Computed values

Calculations on HfZr2Se3S3 (P1) with r²SCAN+D3(BJ) (remark: without LO-TO splitting) yield a highest optical phonon frequency at Γ of 309 cm-1.
With GGA-PBEsol, we obtain for Al6P2AsSb3 (P3m1) (remark: without LO-TO splitting) a highest optical phonon frequency at Γ of 430 cm-1.
Calculations on ZnN6 (C2) (-2.4% biaxial strain in the (001) plane) with r²SCAN (remark: without LO-TO splitting) yield a highest optical phonon frequency at Γ of 2238 cm-1.
With PET-OMAD-S (machine-learned potential), we obtain for Sc4TiVNi6 (C2/m) (remark: without LO-TO splitting) a highest optical phonon frequency at Γ of 285 cm-1.
Calculations on TiTa2Ge2Si4 (C222) with GGA-PBEsol (remark: without LO-TO splitting) yield a highest optical phonon frequency at Γ of 388 cm-1.
With PET-OMat-S (machine-learned potential), we obtain for kesterite Ag2ZnSnTe4 (+2.25% biaxial strain in the (001) plane, other dimensions held) (remark: without LO-TO splitting) a highest optical phonon frequency at Γ of 159 cm-1.
With r²SCAN, we obtain for VZrCrRu (P4mm) (on the lattice of TaZrCrRu) (remark: doubtful; without LO-TO splitting) a highest optical phonon frequency at Γ of 241 cm-1.
Calculations on ordered Cd0.125Mg0.875O (P3m1) with r²SCAN (remark: without LO-TO splitting) yield a highest optical phonon frequency at Γ of 580 cm-1.
With r²SCAN, we obtain for ordered TiSi0.5Ge1.5 (P3m1) (on the lattice of Sn2SiGe3) (remark: without LO-TO splitting) a highest optical phonon frequency at Γ of 337 cm-1.
With HSE03, we obtain for Ni2Cd3 (P-3m1) (on the lattice of Pd2Cd3) (remark: without LO-TO splitting) a highest optical phonon frequency at Γ of 150 cm-1.
With r²SCAN, we obtain for 2H-metallic silver (+2% biaxial strain in the (11-20) plane) (remark: without LO-TO splitting) a highest optical phonon frequency at Γ of 144 cm-1.
Calculations on TiO (P-62m) with GFN1-xTB (tight binding) (remark: without LO-TO splitting) yield a highest optical phonon frequency at Γ of 478 cm-1.